crystal; case; method; remark; result
FE-phase ZrO₂ (Pca21) with [Y] = 6.25% of cation sites, compensating [V_O] = 1.56% of O sites and the dopants filling consecutive cation c-planes one by one; fully relaxed Zr₃₀Y₂O₆₃ supercell, single-domain, x_1 along the long axis and x_3 along P, with P referenced to fluorite; DFT-PBEsol; not checked against measurements; "piezoelectric coefficient e33 -0.71 C/m2; piezoelectric coefficient e31 -0.43 C/m2; piezoelectric coefficient e32 -1.62 C/m2; piezoelectric coefficient e15 -0.05 C/m2; piezoelectric coefficient e24 1.02 C/m2"
M-phase (P21/c) HfO₂ (1̄01) film with 8 layers of metal ions and vacuum on both sides; εxx = εyy = -1.5%, clean slab; r²SCAN+rVV10; "not checked against measurements; the k-mesh can miss a band edge"; "IP (average of both sides) 6.64 eV; electron affinity averaged over both surfaces 2.34 eV; theoretical VBM–CBM gap (counting any surface states) 4.31 eV"
the gas-phase dissociation TaCl4(OiPr)⁻ → TaCl4⁻ + OiPr; -; ωB97M-V//ωB97X-D3(BJ); "not checked against measurements; a ground state's spin is unsure"; 0 K dissociation energy 4.42 eV
bare Si(100), with buckled dimers (p(2×2)); band of the symmetric Si-C stretch of CH3 bonded to Si (one mode per cell) at the reacting site after the step SiMe3Cl → SiMe3* + Cl*, 1.2 nm² cell; r²SCAN+rVV10; "not checked against measurements; this method's intensities are noisy on Si and Ge, and weak ones by twofold or more; the product may have lower forms"; IR intensity per cell with the field normal to the surface 3.0 km/mol